Computed values

compound  symmetry  theory  bulk resistivity times mean free path along the axis where the product is largest [×10⁻¹⁶ Ω m²]
Ca2Cu2Ge3  No. 63  r2SCAN  34.2
SrCrRuP2  No. 119  r2SCAN  139
YPd6In  P4/mmm  r2SCAN  16.9
PdAg4Au4  I4/mmm  r2SCAN  17.6